crystal, symmetry, case, theory, remark, isotropic hf interaction constant a of ⁶⁹Ga [MHz], dipolar hyperfine coupling T(⁶⁹Ga) (A∥ = A_iso + 2T) [MHz]
wurtzite GaN, "P6_3mc, hexagonal", "Cd_Ga-Cd_Ga associate, charge -1, spin 1/2, about Cs symmetry, nucleus: Ga with 4 N at 1.89 to 1.95 Å, 1.89 Å from the atom with the most spin, mean of 2 alike", PBEsol on HSE06 geometries, the isotropic part lacks core polarization, -52.5, -1.69
zincblende GaP, -, "Mg_Ga-H_i associate, charge -1, spin 1/2, about Cs symmetry, nucleus: Ga with 4 P at 2.32 to 2.37 Å, 7.76 Å from the atom with the most spin", r2SCAN on HSE06 geometries, this charge is never the stable one; the isotropic part lacks core polarization; in a test radical the isotropic part was over 25% off the all-electron value, 138, 4.25
cubic GaAs, -, "Ir_i defect, charge +2, spin 1/2, about Cs symmetry, nucleus: Ga with 4 As at 2.46 to 2.47 Å, 4.14 Å from the atom with the most spin", DD-PBE0 on HSE06 geometries, "rough, as it's sensitive to the k-mesh; the isotropic part lacks core polarization", 94.4, 5.91
β-Ga2O3, "C2/m, monoclinic", "F_O-Li_Ga associate, charge +1, spin 1, on the Ga site with 4 O at a mean 1.84 Å and the O site with 3 Ga at a mean 1.91 Å, about Cs symmetry, nucleus: Ga with 4 O at 1.83 to 1.86 Å, 3.27 Å from the atom with the most spin", DD-PBE0 on HSE06 geometries, the isotropic part lacks core polarization, -18.0, 0.41
tetragonal rutile SnO2, -, "Al_Sn-Ga_Sn associate, charge -1, spin 1/2, about Cs symmetry, nucleus: Ga with 6 O at 1.95 to 2.23 Å, part of the defect, 2.23 Å from the atom with the most spin", r2SCAN on HSE06 geometries, the isotropic part lacks core polarization; in a test radical the isotropic part was over 25% off the all-electron value, -30.9, -0.80
w-AlN, -, "Ga_Al-Ti_Al associate, charge 0, spin 1/2, about C1 symmetry, nucleus: Ga with 4 N at 1.93 to 1.96 Å, part of the defect, 3.19 Å from the atom with the most spin", HSE06, the isotropic part lacks core polarization, 55.9, 3.06